Computed values

Pd2AuAl2 in #127 by r2SCAN meta-GGA -> wavelength (dip in reflectance) 670 nm, reflectance (dip in reflectance) 41 %
Sr2Ag3GaSn4 in #115 by r2SCAN meta-GGA -> wavelength (dip in reflectance) 450 nm, reflectance (dip in reflectance) 51 %
Nb6PtAu in Pm-3 by r2SCAN meta-GGA -> wavelength (dip in reflectance) 580 nm, reflectance (dip in reflectance) 63 %
Sr3Pd2Zn2P4 in #164 by r2SCAN meta-GGA -> wavelength (dip in reflectance) 450 nm, reflectance (dip in reflectance) 30 %
MnPdAl2 in #123 by r2SCAN meta-GGA -> wavelength (dip in reflectance) 610 nm, reflectance (dip in reflectance) 37 %
VMo4 in #12 by r2SCAN meta-GGA -> wavelength (dip in reflectance) 430 nm, reflectance (dip in reflectance) 56 %
Hf3Mo2Pd in Cmmm by r2SCAN meta-GGA -> wavelength (dip in reflectance) 450 nm, reflectance (dip in reflectance) 44 %
MgMnPt2 in #139 by r2SCAN meta-GGA -> wavelength (dip in reflectance) 490 nm, reflectance (dip in reflectance) 57 %
ordered CaHf0.5Zr0.5As2 in #10 by r2SCAN meta-GGA -> wavelength (dip in reflectance) 440 nm, reflectance (dip in reflectance) 27 %
SrAgZn in P-6m2 by r2SCAN meta-GGA -> wavelength (dip in reflectance) 690 nm, reflectance (dip in reflectance) 61 %
Zr8C3ON4 in #166 by r2SCAN meta-GGA -> wavelength (dip in reflectance) 430 nm, reflectance (dip in reflectance) 17 %
Y2PdTe in #63 by r²SCAN+rVV10 -> wavelength (dip in reflectance) 410 nm, reflectance (dip in reflectance) 30 %
Fr2K(CO3)2 in #12 by r2SCAN meta-GGA -> wavelength (dip in reflectance) 590 nm, reflectance (dip in reflectance) 2 %
BaCa2Si6 in #71 by r2SCAN meta-GGA -> wavelength (dip in reflectance) 460 nm, reflectance (dip in reflectance) 39 %
TiPd5Ge in #123 by r2SCAN meta-GGA -> wavelength (dip in reflectance) 410 nm, reflectance (dip in reflectance) 60 %
Pd15AuIn4 in #123 by r2SCAN meta-GGA -> wavelength (dip in reflectance) 630 nm, reflectance (dip in reflectance) 60 %
TiNbFe2 in P4/mmm by r2SCAN meta-GGA -> wavelength (dip in reflectance) 480 nm, reflectance (dip in reflectance) 51 %
BaSrAg2O4 in I4/mmm by r2SCAN meta-GGA -> wavelength (dip in reflectance) 480 nm, reflectance (dip in reflectance) 10 %
ScRuCuAl in Pmmm by r2SCAN meta-GGA -> wavelength (dip in reflectance) 480 nm, reflectance (dip in reflectance) 42 %
Sr2Ta2O5N in #123 by r2SCAN meta-GGA -> wavelength (dip in reflectance) 620 nm, reflectance (dip in reflectance) 3 %
Ta4Nb3W in #53 by r2SCAN meta-GGA -> wavelength (dip in reflectance) 570 nm, reflectance (dip in reflectance) 48 %
LaY5Au6 in #65 by r2SCAN meta-GGA -> wavelength (dip in reflectance) 510 nm, reflectance (dip in reflectance) 40 %
SrNi2Zn in R3m by r2SCAN meta-GGA -> wavelength (dip in reflectance) 610 nm, reflectance (dip in reflectance) 48 %
La10Sb3Te3 in #189 by r²SCAN+rVV10 -> wavelength (dip in reflectance) 540 nm, reflectance (dip in reflectance) 27 %